Simulation summary

| formula | space group | theory | E_form [eV atom⁻¹] |
|---|---|---|---|
| Ag2ZnSiS2Te2 | C2 | PBEsol | -0.28 |
| SrInB2O6 | R-3 | PBEsol | -2.28 |